Fr2RhO3 (space group Cmcm, no. 63) | r2SCAN+rVV10 shifted to the HSE06 gap | direct absorption at 589 nm 13 per μm
Bi3Al5O12 (space group Ia-3d), Bi on Al's site, site 16a at 0 0 0, in the growth that favours it most | r2SCAN with HSE06 band edges (remark: further charges may be stable) | formation energy with Fermi level at valence band top (charge +2) -1.10 eV | formation energy with Fermi level at valence band top (charge +1) 0.50 eV
P2/c YTaO4(001) on Fm-3m AgCl(110) | r2SCAN+rVV10 | interface dipole -0.29 eV
MgNb2O4 (space group Pbcm) | HSE06+SOC | undoped Seebeck coefficient with scattering by density of states (900 K) 1029 μV/K
interface of InAlP (In content 50%) with InAlAs (In content 31.25%), coherently strained to (001)-oriented In0.5Al0.5P | HSE06+SOC | electron barrier from the first layer into the second 0.005 eV
CrIr4CuGa2 (space group P4/mmm, no. 123) | r²SCAN | quadrupole coupling size (Ir) 103 MHz | highest NQR line (Ir) 56.1 MHz
La2O2Se (space group P-3m1, no. 164), vanadium on the La site | r2SCAN with HSE06 band edges | zero phonon line (hole capture at charge 0) 1.72 eV | relaxation energy (hole capture at charge 0) 0.98 eV | mean phonon energy (hole capture at charge 0) 55 meV | lower bound on the Huang Rhys factor (hole capture at charge 0) 18.0 | classical barrier to nonradiative capture (hole capture at charge 0) 0.14 eV | emission peak if radiative (hole capture at charge 0) 0.74 eV
Tl3BO3 (space group P63/m, no. 176), at a temperature of 300 K | r²SCAN | median free path (heat carriers) 8.9 nm | median speed (heat carriers) 1.0 km/s | median lifetime (heat carriers) 8.6 ps
Mg3Ir (space group Pnma) | r²SCAN | field gradient Vzz (Ir) -5.51 ×10²¹ V/m² | field gradient's asymmetry (Ir) 0.66 | quadrupole coupling size (Ir) 109 MHz | highest NQR line (Ir) 58.1 MHz
CrNi3Rh2 (space group C2/m, no. 12) | r²SCAN | electrons per atom (filled shells, Cr 3d) 5.0 | band centre from the Fermi level (filled shells, Cr 3d) -2.33 eV | electrons per atom (filled shells, Ni 3d) 8.8 | band centre from the Fermi level (filled shells, Ni 3d) -2.19 eV | electrons per atom (filled shells, Rh 4d) 8.3 | band centre from the Fermi level (filled shells, Rh 4d) -3.15 eV
Rb2AuGaH6 (space group Cm, no. 8) | r²SCAN | quadrupole coupling size (Au) 1332 MHz | highest NQR line (Au) 666 MHz
MnNi2Ir (space group P4/mmm, no. 123) | r²SCAN | field gradient Vzz (Ir) -3.46 ×10²¹ V/m² | field gradient's asymmetry (Ir) 0.00 | quadrupole coupling size (Ir) 68.3 MHz | highest NQR line (Ir) 34.2 MHz
Na2CaP4O12 (space group P4/nbm, no. 125), at a temperature of 300 K | r²SCAN | median lifetime (heat carriers) 2.8 ps
Y12Co6Al (space group Im-3, no. 204) | r²SCAN | magnon bandwidth 374 meV
loellingite FeAs2, valence-band holes | HSE06+SOC | Seebeck coefficient at 300 K (doping 1e+21 per cm³) 82 μV/K
Lu5Ir3 (space group P63/mcm) | r²SCAN | field gradient Vzz (Ir) -9.80 ×10²¹ V/m² | field gradient's asymmetry (Ir) 0.59 | quadrupole coupling size (Ir) 193 MHz | highest NQR line (Ir) 102 MHz
tetragonal YC2 (space group I4/mmm), at 300 K | r²SCAN (remark: metallic, and in good metals electrons carry most of the heat; the lattice part leaves out scattering by electrons, so may be too high) | electronic thermal conductivity by Wiedemann Franz at 300 K 51 W/(m K) | lattice thermal conductivity 44 W/(m K) | isotopically pure lattice thermal conductivity 44 W/(m K) | lattice thermal conductivity in 100 nm grains 23 W/(m K) | lattice thermal diffusivity 20 mm²/s | heat capacity weighted anharmonic linewidth percent of frequency 0.71
amorphous Fe66B24Si10 | r²SCAN (remark: a learned potential made the glass) | Young's modulus 158.339 GPa
cubic perovskite BaZrO3, N on the O site, in the growth limit that most favours this defect | r2SCAN with HSE06 band edges | formation energy with Fermi level at valence band top (charge +2) -1.09 eV
EuRuOsP2 (space group I-4m2) | r²SCAN | field gradient Vzz (Os) 18.6 ×10²¹ V/m² | field gradient's asymmetry (Os) 0.00 | quadrupole coupling size (Os) 386 MHz | highest NQR line (Os) 193 MHz
Sc2Mn3Co (space group C2/m, no. 12) | r2SCAN+SOC | orbital moments (spins along b, Co) 0.020 μB | orbital moments (spins along [101], Sc) -0.004 μB | orbital moments (spins along [101], Co) 0.022 μB
Zr2CoNi6 (space group C2/m) | r2SCAN+SOC | orbital moments (spins along [0.54 0 1], Zr) -0.003 μB | orbital moments (spins along [0.54 0 1], Co) 0.076 μB | orbital moments (spins along b, Zr) -0.009 μB
SnBr2 (space group Pnma, no. 62) | r2SCAN+rVV10 and r2SCAN | electron polaron mass 1.8 m_e
K2Au2ThSe4 (space group C2/m, no. 12) | r2SCAN+rVV10 | field gradient Vzz (Au) 14.9 ×10²¹ V/m² | field gradient's asymmetry (Au) 0.04
MnTi(SO4)3 (space group R3c, no. 161), at a temperature of 300 K | r2SCAN+U | frequency below which heat is carried (90%) 298 cm-1
IrCu3 (space group R-3m, no. 166) | r²SCAN | field gradient Vzz (Ir) 12.2 ×10²¹ V/m² | field gradient's asymmetry (Ir) 0.00 | quadrupole coupling size (Ir) 242 MHz | highest NQR line (Ir) 121 MHz
KScO2 (space group R-3m, no. 166), Fe on the Sc site | r2SCAN with HSE06 band edges | transition level below conduction band (-1/-2) 0.13 eV
VCoAl (space group Cmcm, no. 63) | r2SCAN+SOC | orbital moments (spins along a, Co) 0.026 μB | orbital moments (spins along c, Co) 0.028 μB
Al4SnSe7 (space group Pc), Al vacancy, site 2a at 0.5 0.07 0.0 | HSE06 (remark: further charges may be stable) | transition level above valence band (+3/+1) 0.34 eV | transition level below conduction band (+3/+1) 2.87 eV | transition level above valence band (+1/-1) 0.71 eV | transition level below conduction band (+1/-1) 2.50 eV
CaZnGe (space group P63/mmc, no. 194) | HSE06+SOC | undoped Seebeck coefficient (a, 300 K) 5 μV/K | undoped Seebeck coefficient (a, 600 K) 10 μV/K
CaIrZnGe2 (space group I-4m2, no. 119), 193Ir nuclear gamma resonance (NGR) spectrum | r²SCAN | quadrupole splitting (Ir) -1.15 mm/s | field gradient Vzz (Ir) -7.49 ×10²¹ V/m² | field gradient's asymmetry (Ir) 0.00
ScVAl (space group Imma, no. 74) | r2SCAN+SOC | magnetic anisotropy constant 0.061 MJ/m³ | magnetic anisotropy energy 0.021 meV per magnetic atom